DFT results

| Crystal | System | Theory | Result |
|---|---|---|---|
| gaseous SiCpCl3 | name: trichloro(cyclopentadienyl)silane | ωB97X-D3(BJ) | net Hirshfeld charge on the Si atom 0.36 e; q_Hirshfeld(Cp) -0.04 e; lowest net atomic charge on Cl from Hirshfeld population analysis -0.11 e; maximum Hirshfeld partial charge among the Cl atoms -0.10 e |
| gaseous SiMe2I2 | name: diiododimethylsilane | ωB97X-D3(BJ) | net Hirshfeld charge on the Si atom 0.29 e; Hirshfeld partial charge on each Me ligand -0.06 e; per-atom I Hirshfeld charge -0.09 e |
| gaseous SiBr3⁺ | singlet, cation of: tribromosilyl radical | ωB97X-D3(BJ) | net Hirshfeld charge on the Si atom 0.48 e; per-atom Br Hirshfeld charge 0.17 e |
| gaseous SiMe(OH)2⁺ | singlet, cation of: dihydroxo(methyl)silicon | ωB97X-D3(BJ) | net Hirshfeld charge on the Si atom 0.82 e; net Hirshfeld charge on the Me ligand 0.16 e; net Hirshfeld charge per coordinated OH group 0.01 e |